Computed values

According to r2SCAN+D3(BJ), Se2S (space group P1, No. 1) has a mean atomic volume of 29.5 Å³ per atom.

At the PET-OMat-S (machine-learned potential) level, Ti3MoPd2 (space group P-3m1) shows a mean atomic volume of 15.8 Å³ per atom.

At the DFT (PBEsol) level, Sc4CSeS2 (space group P-1) (+1.2% biaxial strain in the (001) plane) shows a mean atomic volume of 16.8 Å³ per atom.

At the PET-OMat-S (machine-learned potential) level, Ba4Zn6TlGaSn8 (space group I-42m) shows a mean atomic volume of 27.6 Å³ per atom.

At the MACE-MPA-0 (machine-learned potential) level, RhMnZr2 (space group Cmmm, No. 65) shows a mean atomic volume of 17.1 Å³ per atom.

According to rev-vdW-DF2, Mo3S2Te4 (space group P3m1, No. 156) (external pressure of 3 GPa) has a mean atomic volume of 22.0 Å³ per atom.

At the SevenNet-l3i5 (machine-learned potential) level, GaCo4Mn3 (space group P4/mmm, No. 123) shows a mean atomic volume of 11.6 Å³ per atom.

According to r2SCAN+SOC, Ag2CuNTe4 (space group P-421m) has a mean atomic volume of 25.7 Å³ per atom.

At the SOGGA11 level, Ni3Ir8 (space group C2/m, No. 12) shows a mean atomic volume of 13.6 Å³ per atom.

According to DFT (PBEsol), Mg2ZnHgTe4 (space group Aem2) has a mean atomic volume of 32.2 Å³ per atom.

According to DFT (PBEsol), RhHfLiGe (space group F-43m, No. 216) has a mean atomic volume of 14.6 Å³ per atom.

At the DFT (PBEsol) level, In2NiCo (space group P3m1, No. 156) shows a mean atomic volume of 16.7 Å³ per atom.